crystal	symmetry	theory	remark	elastic Debye temperature θD [K]
Ba2Cu2SO3	Fmmm	SevenNet-0 (machine-learned potential)	-	338.2
Ru6Al5P	Immm	DFT-PBEsol	-	534.3
La5IrGa2	Pbam	DFT-PBEsol	-	169.7
LuTeH	P-6m2	DFT-PBEsol	-	323.6
Zn5HgS6	P1	PET-MAD-S 1.6+D3(BJ) (machine-learned potential)	-	331.0
Na6AsPS8	Pm	PET-MAD-S 1.6 (machine-learned potential)	-	183.1
NiO2F	C2221	DFT-PBEsol	-	479.8
TaPd	P4/mmm	DFT-PBEsol	-	319.0
Pd8SnAs2	P-1	DFT-PBEsol	-	270.1
Ca2IrRhAl	Imm2	DFT-PBEsol	-	301.1
9R-BaGeO3	R-3m	DFT-PBEsol	-	457.2
CuCo2As2O8	P-1	DFT-PBEsol	-	384.8
PdIn2	Fddd	DFT-PBEsol	-	247.3
Zr2PtGe2	C2/m	DFT-r2SCAN	-	338.5
Y4CuAg3Se8	P3m1	MACE-MPA-0 (machine-learned potential)	-	195.0
Mg2Au3Ag4	C2/m	DFT-PBEsol	-	239.6
MgTi2Mo	P4/mmm	DFT-PBEsol	-	340.1
Sc3Sb2Te	C2/m	DFT-PBEsol	doubtful: it relaxed to a cell whose proportions differ from the given one's by over 8%	304.8
Y2Cu2Ga	C2/c	DFT-PBEsol	-	274.1
Hf4Ta3C7	C2/m	PET-MAD-S 1.6 (machine-learned potential)	-	494.7
ZnAlGaSe2S2	P222	DFT-PBEsol	-	316.5
TaCo2B4	Immm	DFT-PBEsol	-	750.5
Ba2CaF6	Immm	DFT-PBEsol	-	298.8
Pd5Al6	C2/m	DFT-PBEsol	doubtful: it relaxed to a cell whose proportions differ from the given one's by over 8%	395.1